With DD-PBE0, we obtain for O_i in a-In-Ga-Zn-O (In:Ga:Zn = 1:1:2) (at a site where it rests at charge 0 as a peroxide ion, with O bonded to Ga at 1.90 Å, In at 2.47 Å, and O bonded to Ga at 1.89 Å, Zn at 2.03 Å) (remark: a learned potential made the glass; not checked against measurements, and a related check on crystals missed; one site in one model; includes a lasting rearrangement of the glass) a transition level below conduction band (0/-2) of 1.21 eV and a transition level above valence band (0/-2) of 2.34 eV.